Simulation summary

## amorphous InGaZnO4 of low density (5.53 g/cm³), O atom (bonded to 1 In, 2 Ga and 1 Zn; 3.69 Å from the defect) at an O vacancy holding one H (charge +1; as H on metal; the missing O was bonded to 1 In and 2 Ga; nearest metals Ga at 1.7 Å, In at 2.2 Å, Ga at 2.5 Å, Zn at 3.0 Å and Ga at 3.5 Å)
LAK on r2SCAN geometries results
remark: such values missed their lab check; a learned potential made the glass
quadrupole coupling C_Q of ¹⁷O: 2.21 MHz